DFT results

Bi2Mg4O9 [P-3c1], Cu(i) by r2SCAN meta-GGA → ΔV_rel(Cu_i) 13.7 Å³, Cu-induced change in net cell magnetic moment (one atom added) 0.00 μ_B
inverse perovskite Sr3SbN by r2SCAN meta-GGA → shear modulus 42 GPa, elastic modulus 98 GPa
Ba2La2Se5 [Cmce] by HSE06 hybrid DFT → theoretical electronic band gap 2.13 eV
TiNb4C4 [I4/m] by r2SCAN meta-GGA → formation energy per atom -0.73 eV atom⁻¹
In2ZrSe3 [P21/m] by HSE06 hybrid DFT → theoretical electronic band gap 0.39 eV
LiNi6Ga6 (0001) [P6/mmm], ISPIN = 1 by r2SCAN meta-GGA → surface energy γ 1.41 J m⁻²
Ba3Sn2 (11-20) [R-3] by r2SCAN+rVV10 → surface energy γ 0.58 J m⁻²
Mg2Ni3O8 [C2/m], Cr(Ni) by the study of a defect (r2SCAN, along one configuration coordinate) → full width at half height of the defect luminescence band at 300 K 0.34 eV, defect electron-phonon coupling strength (Huang-Rhys S) 3.7
Sc2ZrN3 (103) [Immm] by r2SCAN meta-GGA (remark: on (103), O next to Zr, H to N and Zr) → r2SCAN activation energy for dissociation of adsorbed H2O 0.07 eV, r2SCAN TS energy for H2O dissociation relative to the gas-phase molecule and clean surface -0.582 eV
ZnBeGe2N4 [Pc] by an optimally tuned hybrid with spin-orbit coupling → theoretical electronic band gap 4.36 eV
Ni2TiSi (10-12) [P63/mmc], ISPIN = 1 by r2SCAN meta-GGA → surface energy γ 2.47 J m⁻²
ordered Mg0.25Zn0.75O [Pmn21] by r2SCAN+rVV10 → total magnetic moment per atom 0.00 Bohr magnetons per atom